Compound & System & Theory & Remark & Result \\
\hline
the reaction SiH2SiH2* → 2 SiH2* on Mo(111) & - & harmonic transition-state theory on r2SCAN+rVV10//rev-vdW-DF2 & the same calculation in rev-vdW-DF2 missed its lab check on barriers; the barrier may be too low, as DFT didn't follow the whole path; the saddle is mainly another motion than the bond's breaking & 200 °C forward rate constant, log10(k/s⁻¹) 5.9; 300 °C forward rate constant, log10(k/s⁻¹) 7.2; 400 °C forward rate constant, log10(k/s⁻¹) 8.1; 300 °C reverse rate constant per site at unit coverages, log10(k/s⁻¹) -7.2 \\
BH2OC(CF3)(CHC(CF3)(O))* → BHOC(CF3)(CHC(CF3)(O))* + H* on Ir(111) & - & harmonic transition-state theory on RPBE//rev-vdW-DF2 & a bond is so stretched that an adsorbate may be little more than its pieces; the saddle has no imaginary mode on a rigid slab; the barrier may be too low, as DFT didn't follow the whole path; the barrier may be far too high, as the path may not begin at the reactant's lowest pose; the reactant is unbound in this method, so this means little & 200 °C forward rate constant, log10(k/s⁻¹) 9.1; 300 °C forward rate constant, log10(k/s⁻¹) 9.7; 400 °C forward rate constant, log10(k/s⁻¹) 10.1 \\
*CH3NH → *CH2NH + *H over Ru(10-15) & - & harmonic transition-state theory on rev-vdW-DF2 & this method missed its lab check on barriers & 200 °C forward rate constant, log10(k/s⁻¹) 8.5; 300 °C forward rate constant, log10(k/s⁻¹) 9.3; 400 °C forward rate constant, log10(k/s⁻¹) 9.8; 300 °C reverse rate constant per site at unit coverages, log10(k/s⁻¹) 6.8 \\
the reaction CH2CHCHCH2* → CH2CHCHCH* + H* on Si-terminated tetragonal MoSi2(112) & - & harmonic transition-state theory on RPBE//rev-vdW-DF2 & - & 200 °C forward rate constant, log10(k/s⁻¹) -4.2; 300 °C forward rate constant, log10(k/s⁻¹) -1.2; 400 °C forward rate constant, log10(k/s⁻¹) 0.9; 300 °C reverse rate constant per site at unit coverages, log10(k/s⁻¹) 1.4; log10 of the probability of reaction per surface impingement from the gas at 300 °C -7.5 \\
the reaction Ni(dmap)* → Ni(CH3N(CH3)CH2C(CH3)O)* + H* on Ni/Si-terminated NiSi(010) (axes b < a < c) & dmap: 1-dimethylamino-2-propoxide & harmonic transition-state theory on r2SCAN+rVV10//rev-vdW-DF2 & the same calculation in rev-vdW-DF2 missed its lab check on barriers; the barrier may be too low, as DFT didn't follow the whole path & 200 °C forward rate constant, log10(k/s⁻¹) -2.2; 300 °C forward rate constant, log10(k/s⁻¹) 0.5; 400 °C forward rate constant, log10(k/s⁻¹) 2.4; 300 °C reverse rate constant per site at unit coverages, log10(k/s⁻¹) 0.6 \\
CH3CC(ads) → CH2CC(ads) + H(ads) on IrAl(110) with mixed Al/Ir termination & - & harmonic transition-state theory on rev-vdW-DF2 & this method missed its lab check on barriers & 200 °C forward rate constant, log10(k/s⁻¹) 3.9; 300 °C forward rate constant, log10(k/s⁻¹) 5.5; 400 °C forward rate constant, log10(k/s⁻¹) 6.6; 300 °C reverse rate constant per site at unit coverages, log10(k/s⁻¹) 5.2 \\
*BH3 → *BH2 + *H over Rh(111) & - & harmonic transition-state theory on rev-vdW-DF2 & this method missed its lab check on barriers & 200 °C forward rate constant, log10(k/s⁻¹) 13.0; 300 °C forward rate constant, log10(k/s⁻¹) 13.1; 400 °C forward rate constant, log10(k/s⁻¹) 13.1; 300 °C reverse rate constant per site at unit coverages, log10(k/s⁻¹) 11.1; log10 of the probability of reaction per surface impingement from the gas at 300 °C 0.0 \\
NO* → N* + O* dissociation on Si-terminated RhSi(011) (MnP type, axes b < a < c) & - & harmonic transition-state theory on RPBE//rev-vdW-DF2 & - & 200 °C forward rate constant, log10(k/s⁻¹) 8.8; 300 °C forward rate constant, log10(k/s⁻¹) 9.6; 400 °C forward rate constant, log10(k/s⁻¹) 10.1; 300 °C reverse rate constant per site at unit coverages, log10(k/s⁻¹) -0.3 \\
Mo(NH3)Br4* dissociation to Mo(NH2)Br4* and H* on the Mo/N termination of β-Mo2N(001) & - & harmonic transition-state theory on r2SCAN+rVV10//rev-vdW-DF2 & the same calculation in rev-vdW-DF2 missed its lab check on barriers; may include the slab's own magnetism & 200 °C forward rate constant, log10(k/s⁻¹) -0.3; 300 °C forward rate constant, log10(k/s⁻¹) 1.8; 400 °C forward rate constant, log10(k/s⁻¹) 3.4; 300 °C reverse rate constant per site at unit coverages, log10(k/s⁻¹) -0.7 \\
reaction Ta(N(CH3)2)5* → Ta(CH3NCH2)(N(CH3)2)4* + H* on Si-terminated TaSi2(10-12) & - & harmonic transition-state theory on RPBE//rev-vdW-DF2 & the barrier may be too low, as DFT didn't follow the whole path; the reactant is unbound in this method, so this means little & 200 °C forward rate constant, log10(k/s⁻¹) 3.8; 300 °C forward rate constant, log10(k/s⁻¹) 4.8; 400 °C forward rate constant, log10(k/s⁻¹) 5.5 \\